tetragonal cadmium silicon phosphide (CdSiP$_2$) (I$\bar{4}$2d, #122)
functional: HSE
remark: doubtful: it includes the strain energy of another functional's geometry
formation energy: -0.26 eV/atom
lab value: formation enthalpy = -108.8 kJ/mol

orthorhombic TlAg$_3$Al$_2$F$_{10}$ (Pmm2, #25)
functional: vdW-DF3-opt1
formation energy: -2.32 eV/atom

triclinic Ba$_3$SrCu$_4$O$_6$ (P1, #1)
functional: GGA-PBEsol
formation energy: -1.73 eV/atom

monoclinic LaY$_5$Sb$_6$ (C2/m, #12)
functional: PET-MAD-S 1.6 (machine-learned potential)
formation energy: -1.42 eV/atom

CsRbInBiI6 (R3)
functional: r²SCAN
formation energy: -1.19 eV/atom

rhombohedral Ta$_6$Mo (R$\bar{3}$, #148)
functional: PET-OMAD-S (machine-learned potential)
formation energy: -0.03 eV/atom

HfS2Cl2 (C2/m)
functional: rev-vdW-DF2
formation energy: -1.57 eV/atom

tetragonal Y$_5$RhAu$_4$ (P4/mmm, #123)
functional: HSE
remark: doubtful: it includes the strain energy of another functional's geometry
formation energy: -0.91 eV/atom

orthorhombic Cs$_2$CdPb (Cmcm, #63)
functional: HSE
formation energy: -0.21 eV/atom

KRh2As2 (I4/mmm)
functional: MS0
remark: doubtful: it includes the strain energy of another functional's geometry
formation energy: -0.68 eV/atom

rhombohedral BaSr$_2$Si$_3$O$_9$ (R3m, #160)
functional: GGA-PBEsol
formation energy: -2.86 eV/atom

CsAcS2 (R-3m)
functional: HSE
formation energy: -2.07 eV/atom

orthorhombic HfZrIr$_2$W$_2$ (Imm2, #44)
functional: GGA-PBEsol
formation energy: -0.47 eV/atom

monoclinic Mo$_4$S$_5$Se$_2$Te (Pm, #6)
functional: r²SCAN+D3(BJ)-ATM+SOC
formation energy: -0.87 eV/atom

rhombohedral Hf$_4$Cr$_3$C$_2$N$_5$ (R3m, #160)
functional: r²SCAN
remark: doubtful: it includes the strain energy of another functional's geometry
formation energy: -1.19 eV/atom

MoSi2-type Ti2Pd (I4/mmm)
functional: HSE
remark: doubtful: it includes the strain energy of another functional's geometry
formation energy: -0.51 eV/atom